formula, system, functional, remark, initial-state ΔBE(O 1s) vs. the O mean in the defect-free film [eV], initial-state O 1s core-level shift (CLS) from the same atom's binding energy in the pristine structure [eV]
amorphous In2O3, "O atom (bonded to 3 In; 3.68 Å from the defect) at interstitial H (charge -1; as a hydroxyl; nearest metals In at 2.6 Å, In at 2.7 Å, In at 2.7 Å, In at 2.9 Å and In at 3.5 Å)", DFT-r2SCAN, "not checked against measurements; a learned potential made the glass; it may ionize in a larger cell; metals trap two of the electrons, and in HSE06 such forms are almost never as stable as charge +1; includes a lasting rearrangement of the glass; without the cell's charged background, about 0.2 eV higher per unit of positive charge; with the core hole its sign may differ", -0.35, -0.10
a-GaZnO (Ga:Zn = 1:2), "O atom (bonded to 1 Ga and 3 Zn; 2.88 Å from the defect) at an O vacancy holding one H (charge -1; as H on metal; the missing O was bonded to 1 Ga and 2 Zn; nearest metals Zn at 1.5 Å, Ga at 1.6 Å, Zn at 1.9 Å, Ga at 3.2 Å and Zn at 3.2 Å)", DFT-r2SCAN, "not checked against measurements; a learned potential made the glass; metals trap two of the electrons, and in HSE06 such forms are almost never as stable as charge +1; without the cell's charged background, about 0.2 eV higher per unit of positive charge; with the core hole its sign may differ", -0.23, -0.01
amorphous In-Ga oxide (In:Ga = 1:2), "O atom (bonded to 3 Ga; 2.58 Å from the defect) at interstitial H (charge -1; as H on metal; nearest metals Ga at 1.5 Å, Ga at 2.5 Å, Ga at 3.0 Å, Ga at 3.1 Å and Ga at 3.3 Å)", DFT-r2SCAN, "not checked against measurements; a learned potential made the glass; usually not the lowest form at this charge; without the cell's charged background, about 0.2 eV higher per unit of positive charge; with the core hole its sign may differ", 0.21, -0.11
a-GaZnO (Ga:Zn = 2:1), "O atom (bonded to 2 Ga and 1 Zn; 3.54 Å from the defect) at interstitial H (charge +1; as a hydroxyl; nearest metals Ga at 2.3 Å, Zn at 2.5 Å, Zn at 2.5 Å, Ga at 2.9 Å and Ga at 3.1 Å)", DFT-r2SCAN, "not checked against measurements; a learned potential made the glass; without the cell's charged background, about 0.2 eV higher per unit of positive charge; with the core hole its sign may differ", 0.24, 0.08
a-InZnO (In:Zn = 1:3), "O atom (bonded to 1 In and 3 Zn; 3.04 Å from the defect) at an O vacancy holding one H (charge -1; as H on metal; the missing O was bonded to 2 In and 1 Zn; nearest metals Zn at 1.9 Å, In at 2.1 Å, In at 2.2 Å, Zn at 2.6 Å and Zn at 2.9 Å)", DFT-r2SCAN, "not checked against measurements; a learned potential made the glass; it may ionize in a larger cell; metals trap two of the electrons, and in HSE06 such forms are almost never as stable as charge +1; without the cell's charged background, about 0.2 eV higher per unit of positive charge; with the core hole its sign may differ", 0.33, 0.03
amorphous In-Ga-Zn oxide (In:Ga:Zn = 3:2:1), "O atom (bonded to 4 In; 3.63 Å from the defect) at an O vacancy (charge 0; the missing O was bonded to 3 In and 1 Zn; nearest metals In at 1.9 Å, Zn at 1.9 Å, In at 2.1 Å, In at 3.2 Å and Zn at 3.5 Å)", DFT-r2SCAN, not checked against measurements; a learned potential made the glass; it may ionize in a larger cell; with the core hole its sign may differ, 0.51, 0.04
amorphous In-Ga-Zn oxide (In:Ga:Zn = 5:1:6), "O atom (bonded to 3 In; to 4 In without the defect; 3.89 Å from the defect) at an O vacancy holding two H (charge +2; as one H on metal and a hydroxyl; the missing O was bonded to 1 In and 2 Zn; nearest metals Zn at 1.9 Å, Zn at 2.0 Å, In at 2.2 Å, Zn at 2.7 Å and Zn at 3.1 Å)", DFT-r2SCAN, "not checked against measurements; a learned potential made the glass; without the cell's charged background, about 0.2 eV higher per unit of positive charge; with the core hole its sign may differ", -0.07, 0.07
a-GaZnO (Ga:Zn = 5:1), "O atom (bonded to 3 Ga; 3.45 Å from the defect) at an O vacancy with two H 2.7 and 4.2 Å away (charge +2; as one H on metal and a hydroxyl; the missing O was bonded to 3 Ga; the metals nearest to the vacant site are Ga at 2.0 Å, Ga at 2.1 Å, Ga at 2.4 Å, Ga at 2.8 Å and Ga at 3.4 Å)", DFT-r2SCAN, "not checked against measurements; a learned potential made the glass; without the cell's charged background, about 0.2 eV higher per unit of positive charge; with the core hole its sign may differ", 0.62, 0.50